First-principles data

When ReNi2Os (No. 63) is calculated with r2SCAN meta-GGA, the volume is 12.4 Å³ per atom.